Calculated properties

Task: estimate the MACE-MPA-0 (machine-learned potential) result for NbAuAl (P63/mmc).
Answer: second-order elastic constant C44 64.07 GPa, Poisson's ratio from the Hill-averaged bulk and shear moduli 0.339, aggregate compressional wave velocity V_P 4.592 km s⁻¹, polycrystalline transverse sound velocity 2.265 km s⁻¹ and Debye temperature Θ_D from the average sound velocity 295.6 K

Task: estimate the SevenNet-l3i5 (machine-learned potential) result for Fe2Pd3Au (P4/mmm).
Answer: second-order elastic constant C44 57.17 GPa, Poisson's ratio from the Hill-averaged bulk and shear moduli 0.382, aggregate compressional wave velocity V_P 4.670 km s⁻¹, polycrystalline transverse sound velocity 2.044 km s⁻¹ and Debye temperature Θ_D from the average sound velocity 278.8 K

Q: What does PET-MAD-S 1.6 (machine-learned potential) give for Sn7Ge3Pb2 (P3m1)?
A: The second-order elastic constant C44 is 17.46 GPa, the highest Γ-point phonon frequency of the simulation cell is 248.7 cm-1, the Poisson's ratio from the Hill-averaged bulk and shear moduli is 0.301, the aggregate compressional wave velocity V_P is 3.378 km s⁻¹, the polycrystalline transverse sound velocity is 1.803 km s⁻¹ and the Debye temperature Θ_D from the average sound velocity is 186.5 K.

Task: estimate the SevenNet-l3i5 (machine-learned potential) result for Ba2WO4 (I4/mmm) (remark: doubtful: it relaxed to a cell whose proportions differ from the given one's by over 8%).
Answer: second-order elastic constant C44 33.71 GPa, Poisson's ratio from the Hill-averaged bulk and shear moduli 0.314, aggregate compressional wave velocity V_P 4.273 km s⁻¹, polycrystalline transverse sound velocity 2.225 km s⁻¹ and Debye temperature Θ_D from the average sound velocity 286.7 K

Q: What does PET-OMat-S (machine-learned potential) give for BaSrZnGe (R3m)?
A: The second-order elastic constant C44 is 0.94 GPa, the Poisson's ratio from the Hill-averaged bulk and shear moduli is 0.339, the aggregate compressional wave velocity V_P is 2.720 km s⁻¹, the polycrystalline transverse sound velocity is 1.343 km s⁻¹ and the Debye temperature Θ_D from the average sound velocity is 136.2 K.

Q: What does MACE-MPA-0 (machine-learned potential) give for TlHBr2 (I4/mcm)?
A: The second-order elastic constant C44 is 4.96 GPa, the Poisson's ratio from the Hill-averaged bulk and shear moduli is 0.326, the aggregate compressional wave velocity V_P is 2.171 km s⁻¹, the polycrystalline transverse sound velocity is 1.104 km s⁻¹ and the Debye temperature Θ_D from the average sound velocity is 118.0 K.

Task: estimate the PBEsol result for RhNi7 (Fm-3m).
Answer: second-order elastic constant C44 150.5 GPa, maximum local spin moment 0.788 μ_B, Poisson's ratio from the Hill-averaged bulk and shear moduli 0.296, aggregate compressional wave velocity V_P 6.217 km s⁻¹, polycrystalline transverse sound velocity 3.346 km s⁻¹ and Debye temperature Θ_D from the average sound velocity 501.8 K

Task: estimate the PBEsol result for GaB2P2Sb (P3m1).
Answer: second-order elastic constant C44 73.61 GPa, Poisson's ratio from the Hill-averaged bulk and shear moduli 0.201, theoretical Vickers hardness (H_v, empirical model) 12.26 GPa, aggregate compressional wave velocity V_P 6.851 km s⁻¹, polycrystalline transverse sound velocity 4.190 km s⁻¹ and Debye temperature Θ_D from the average sound velocity 541.4 K

Q: What does PET-OMat-S (machine-learned potential) give for Pt5SiP (P4/mmm)?
A: The second-order elastic constant C44 is 37.98 GPa and the Poisson's ratio from the Hill-averaged bulk and shear moduli is 0.407.

Task: estimate the MACE-MPA-0 (machine-learned potential) result for K2CaTa2O7 (I4/mmm).
Answer: second-order elastic constant C44 34.08 GPa, Poisson's ratio from the Hill-averaged bulk and shear moduli 0.266, aggregate compressional wave velocity V_P 5.575 km s⁻¹, polycrystalline transverse sound velocity 3.148 km s⁻¹ and Debye temperature Θ_D from the average sound velocity 425.9 K

Q: What does MACE-MPA-0 (machine-learned potential) give for Zr2In (P63/mmc)?
A: The second-order elastic constant C44 is 47.47 GPa, the Poisson's ratio from the Hill-averaged bulk and shear moduli is 0.290, the aggregate compressional wave velocity V_P is 4.680 km s⁻¹, the polycrystalline transverse sound velocity is 2.545 km s⁻¹ and the Debye temperature Θ_D from the average sound velocity is 300.0 K.

Task: estimate the PET-MAD-S 1.6 (machine-learned potential) result for CdSnSSe (R-3m).
Answer: second-order elastic constant C44 28.03 GPa, Poisson's ratio from the Hill-averaged bulk and shear moduli 0.325, aggregate compressional wave velocity V_P 3.939 km s⁻¹, polycrystalline transverse sound velocity 2.006 km s⁻¹ and Debye temperature Θ_D from the average sound velocity 233.1 K

Q: What does PET-MAD-S 1.6 (machine-learned potential) give for KRhS2 (P-3m1)?
A: The second-order elastic constant C44 is 31.45 GPa, the Poisson's ratio from the Hill-averaged bulk and shear moduli is 0.274, the aggregate compressional wave velocity V_P is 5.266 km s⁻¹, the polycrystalline transverse sound velocity is 2.940 km s⁻¹ and the Debye temperature Θ_D from the average sound velocity is 357.6 K.

Q: What does PET-OMat-S (machine-learned potential) give for SrBaTi2N4 (P4mm)?
A: The second-order elastic constant C44 is 52.27 GPa, the Poisson's ratio from the Hill-averaged bulk and shear moduli is 0.310, the aggregate compressional wave velocity V_P is 5.923 km s⁻¹, the polycrystalline transverse sound velocity is 3.108 km s⁻¹ and the Debye temperature Θ_D from the average sound velocity is 414.2 K.

Task: estimate the GFN1-xTB (tight binding) result for Ga5NAs4 (I-4m2).
Answer: second-order elastic constant C44 36.43 GPa, Poisson's ratio from the Hill-averaged bulk and shear moduli 0.286, theoretical Vickers hardness (H_v, empirical model) 4.691 GPa, aggregate compressional wave velocity V_P 4.485 km s⁻¹, polycrystalline transverse sound velocity 2.456 km s⁻¹ and Debye temperature Θ_D from the average sound velocity 293.9 K

Q: What does PET-MAD-S 1.6 (machine-learned potential) give for Rb2Zn2H4ClF (I4/mmm)?
A: The second-order elastic constant C44 is 27.94 GPa, the Poisson's ratio from the Hill-averaged bulk and shear moduli is 0.285, the aggregate compressional wave velocity V_P is 4.445 km s⁻¹, the polycrystalline transverse sound velocity is 2.436 km s⁻¹ and the Debye temperature Θ_D from the average sound velocity is 325.9 K.

Q: What does PET-OMat-S (machine-learned potential) give for Ta2W3N5 (P-6m2)?
A: The second-order elastic constant C44 is 119.0 GPa, the Poisson's ratio from the Hill-averaged bulk and shear moduli is 0.299, the aggregate compressional wave velocity V_P is 5.974 km s⁻¹, the polycrystalline transverse sound velocity is 3.199 km s⁻¹ and the Debye temperature Θ_D from the average sound velocity is 483.8 K.

Q: What does PET-MAD-S 1.6+D3(BJ) (machine-learned potential) give for LiHg2AlSe4 (I-4)?
A: The second-order elastic constant C44 is 21.13 GPa, the Poisson's ratio from the Hill-averaged bulk and shear moduli is 0.339, the aggregate compressional wave velocity V_P is 3.287 km s⁻¹, the polycrystalline transverse sound velocity is 1.623 km s⁻¹ and the Debye temperature Θ_D from the average sound velocity is 184.1 K.

Q: What does HSE06 give for Y2CuGa (Fm-3m)?
A: The second-order elastic constant C44 is 47.30 GPa, the Poisson's ratio from the Hill-averaged bulk and shear moduli is 0.248, the aggregate compressional wave velocity V_P is 4.666 km s⁻¹, the polycrystalline transverse sound velocity is 2.702 km s⁻¹ and the Debye temperature Θ_D from the average sound velocity is 317.2 K.

Q: What does PET-OMat-S (machine-learned potential) give for Zr4PdZn (P4/mmm)?
A: The second-order elastic constant C44 is 59.78 GPa, the Poisson's ratio from the Hill-averaged bulk and shear moduli is 0.342, the aggregate compressional wave velocity V_P is 4.540 km s⁻¹, the polycrystalline transverse sound velocity is 2.223 km s⁻¹ and the Debye temperature Θ_D from the average sound velocity is 271.9 K.

Task: estimate the SevenNet-l3i5 (machine-learned potential) result for CaAu4ZnIn (I-4m2).
Answer: second-order elastic constant C44 7.13 GPa, Poisson's ratio from the Hill-averaged bulk and shear moduli 0.435, aggregate compressional wave velocity V_P 2.922 km s⁻¹, polycrystalline transverse sound velocity 0.991 km s⁻¹ and Debye temperature Θ_D from the average sound velocity 123.2 K

Q: What does PET-MAD-S 1.6 (machine-learned potential) give for Pb6SnSe7 (R-3m)?
A: The second-order elastic constant C44 is 36.16 GPa, the Poisson's ratio from the Hill-averaged bulk and shear moduli is 0.295, the aggregate compressional wave velocity V_P is 3.158 km s⁻¹, the polycrystalline transverse sound velocity is 1.702 km s⁻¹ and the Debye temperature Θ_D from the average sound velocity is 183.5 K.

Task: estimate the GFN1-xTB (tight binding) result for CTiV (P-3m1) (2/2 SL).
Answer: second-order elastic constant C44 62.99 GPa, Poisson's ratio from the Hill-averaged bulk and shear moduli 0.292, aggregate compressional wave velocity V_P 7.060 km s⁻¹, polycrystalline transverse sound velocity 3.823 km s⁻¹ and Debye temperature Θ_D from the average sound velocity 562.3 K

Task: estimate the HISS result for FeCo2Pt (P4/mmm) (remark: doubtful: it relaxed to a cell whose proportions differ from the given one's by over 8%).
Answer: second-order elastic constant C44 83.40 GPa and maximum local spin moment 3.504 μ_B